{"formula": "gas-phase reaction Zn(NMe2) → Zn + NMe2", "xc": "ωB97M(2)//PBE0-D3(BJ)", "remark": "not checked against measurements", "reaction enthalpy for bond cleavage at 298 K [kJ mol⁻¹]": 48.8}
{"formula": "gas-phase reaction Ge(SMe)4 → Ge(SMe)3 + SMe", "xc": "CCSD(T)//PBE0-D3(BJ)", "remark": "not checked against measurements", "reaction enthalpy for bond cleavage at 298 K [kJ mol⁻¹]": 306.1}
{"formula": "the gas-phase reaction VCl4 → VCl3 + Cl", "xc": "ωB97M(2)//PBE0-D3(BJ)", "reaction enthalpy for bond cleavage at 298 K [kJ mol⁻¹]": 316.3}
{"formula": "gas-phase reaction Rh(CO)4 → Rh(CO)3 + CO", "xc": "CCSD(T)//PBE0-D3(BJ)", "remark": "not checked against measurements", "reaction enthalpy for bond cleavage at 298 K [kJ mol⁻¹]": 84.3}
{"formula": "the gas-phase reaction Sn(NH2)2(NMe2)2 → Sn(NH2)2(NMe2) + NMe2", "xc": "ωB97M(2)//PBE0-D3(BJ)", "remark": "not checked against measurements", "reaction enthalpy for bond cleavage at 298 K [kJ mol⁻¹]": 251.2}
{"formula": "gas-phase reaction AlMe3(AsH3) → AlMe3 + AsH3", "xc": "CCSD(T)//PBE0-D3(BJ)", "reaction enthalpy for bond cleavage at 298 K [kJ mol⁻¹]": 31.1}
{"formula": "the gas-phase reaction GeCl3(NEtMe) → GeCl2(NEtMe) + Cl", "xc": "PBE0-D3(BJ)", "reaction enthalpy for bond cleavage at 298 K [kJ mol⁻¹]": 359.3, "reaction entropy at 298 K and 1 bar [J/(mol K)]": 144}
{"formula": "the gas-phase reaction Sr(allyl)2 → Sr(allyl) + allyl", "xc": "ωB97M-V//PBE0-D3(BJ)", "remark": "not checked against measurements", "reaction enthalpy for bond cleavage at 298 K [kJ mol⁻¹]": 244.7, "reaction free energy at 298 K and 1 bar [kJ mol⁻¹]": 194, "reaction free energy at 500 K and 1 bar [kJ mol⁻¹]": 158, "reaction free energy at 700 K and 1 bar [kJ mol⁻¹]": 122}